When the (100) surface of ZrIn2Ga (I4/mmm) (8.2 Å film) is calculated with PET-OMAD-S (machine-learned potential), the γ$_{surf}$ is 1.29 J/m2.

We ran vdW-DF-C09 on a neutral ruthenium-on-rhodium antisite in RuRh$_{4}$ (C2/m) (Rh-rich case, periodic cell with 30 atoms) (remark: doubtful: it includes the strain energy of another functional's geometry) and found that its formation energy is 0.01 eV.

We ran vdW-DF2 on the (100) Rb$_{2}$NiCl$_{5}$ surface (I4mm) (7.0 Å thick) (remark: doubtful: it includes the strain energy of another functional's geometry) and found that its γ$_{surf}$ is 0.21 J/m2.

We ran DFT (PBEsol) on gallium at the tin position in Mo$_{6}$SnSe$_{8}$ (R$\bar{3}$) (substituted fraction x = 1/4) and found that its substitution energy E$_{sub}$ is 0.28 eV.

When palladium at the nickel position (site 2 of 4) in Pt$_{3}$Ni$_{4}$ (R3m) (6.25% Pd-doped) is calculated with DFT (PBEsol), the a is 2.660 Å, the cell length c is 44.10 Å, the ⟨d$_{NN}$⟩ (dopant site, 12-fold coordination) is 2.634 Å and the per-atom volume change ΔV/V$_{0}$ is 1.021 %.

We ran HSE06 hybrid DFT on a (101)-oriented film of Fe$_{4}$CoSi (thickness ≈ 11 Å, indices referred to the ordered cell, Os substituted for the outermost Fe) and found that its DOS within ~0.2 eV of E$_{F}$ is 0.322 states/eV per atom, its spin polarization near the Fermi level is -15.90 % and its largest single-site spin moment (m$_{max}$) is 3.204 Bohr magnetons.

We ran HSEsol on nickel at the silicon position in Zn$_{2}$SiO$_{4}$-V (substituted fraction x = 1/4) (remark: doubtful: the moment doesn't fit the electron count, so bands are partly filled on this k-mesh) and found that its calculated largest E$_{g}$ near the Fermi energy is 1.861 eV, its calculated energy of the lowest unoccupied state relative to the highest occupied state is 0.000 eV, its net spin magnetic moment per cell is 3 Bohr magnetons and its largest single-site spin moment (m$_{max}$) is 2.045 Bohr magnetons. In experiments on undoped Zn2SiO4 (willemite, R-3), the band gap is 5.4 eV.

When P substituting for Pb (site 1 of 2) in Pb3O4 (Pbam) (1 in 12) is calculated with DFT (PBEsol) (remark: doubtful), the net spin magnetic moment per cell is 0.333 Bohr magnetons and the largest single-site spin moment (m$_{max}$) is 0.057 Bohr magnetons.

We ran r2SCAN meta-GGA on VCo$_{2}$B$_{4}$ (Immm) and found that its volume is 7.7 Å3/atom.

When sodium at the molybdenum position in scheelite-type CaMoO$_{4}$ (I4$_{1}$/a) (substituted fraction x = 1/4) is calculated with r2SCAN meta-GGA, the a is 5.246 Å, the cell length c is 11.64 Å, the ⟨d$_{NN}$⟩ (dopant site, 4-fold coordination) is 2.259 Å and the per-atom volume change ΔV/V$_{0}$ is 2.942 %.

We ran DFT (PBEsol) on the (100) surface of CaIrSn (P4/nmm) (8.8 Å film) and found that its E$_{vac}$ − E$_{F}$ is 3.44 eV.

We ran r2SCAN meta-GGA on the (110) Y$_{3}$AlN surface (Cmcm) (13.6 Å thick) and found that its DOS within ~0.4 eV of E$_{F}$ is 0.707 states/eV per atom.

We ran DFT-LDA on La$_{2}$Ga$_{2}$Sn (P4/mbm) and found that its DOS within ~0.4 eV of E$_{F}$ is 0.592 states/eV per atom.

We ran SCAN+rVV10 on the (010) Ca$_{2}$ZrO$_{4}$ surface (Pbam) (9.8 Å thick) and found that its calculated electronic band gap is 3.93 eV.

We ran HSE06 hybrid DFT on Ga$_{2}$S$_{2}$Te (I4$_{1}$md) and found that its calculated largest E$_{g}$ near the Fermi energy is 3.045 eV and its calculated energy of the lowest unoccupied state relative to the highest occupied state is 3.045 eV.

When a 2D slab of SbS$_{2}$ (C2/m) (layer count 1) is calculated with DFT-LDA, the calculated electronic band gap is 1.37 eV.

When the (100) PdGaAl surface (I4mm) (8.3 Å thick) is calculated with HISS, the DOS within ~0.2 eV of E$_{F}$ is 0.219 states/eV per atom.

We ran SevenNet-l3i5 (machine-learned potential) on ordered In$_{0.5}$Al$_{0.5}$As$_{0.5}$Sb$_{0.5}$ (P3m1) and found that its arithmetic mean of the Voigt and Reuss shear moduli is 19.64 GPa, its VRH Young's modulus is 51.95 GPa, its elastic stiffness c11 is 76.29 GPa, its elastic stiffness c12 is 35.30 GPa, its elastic stiffness c13 is 33.10 GPa and its elastic stiffness c33 is 84.48 GPa.

We ran HSE06 hybrid DFT on the (10$\bar{1}$0) Mg$_{3}$La$_{3}$PdAu$_{2}$ surface (P$\bar{6}$2m) (13.4 Å thick) (remark: doubtful: it includes the strain energy of another functional's geometry) and found that its γ$_{surf}$ is 1.05 J/m2.

When the (100) BaNiGe surface (Pnma) (8.8 Å thick) is calculated with DFT (PBEsol), the calculated electronic band gap is 0.00 eV.

When a neutral silver vacancy defect in Ru$_{6}$IrAg (P4/mmm) (32-atom host supercell) is calculated with optPBE-vdW, the DOS within ~0.4 eV of E$_{F}$ is 1.283 states/eV per atom.

We ran MACE-MPA-0+D3(BJ) (machine-learned potential) on the (100) Al$_{2}$S$_{3}$ surface (C2/m) (22.3 Å thick) and found that its γ$_{surf}$ is 0.41 J/m2.

When HfPo (Fm$\bar{3}$m) is calculated with HSE06 hybrid DFT, the calculated electronic band gap is 0.00 eV.

We ran DFT-LDA on the (11$\bar{2}$0) hcp Au surface (5.7 Å thick) (remark: doubtful) and found that its DOS within ~0.2 eV of E$_{F}$ is 0.480 states/eV per atom.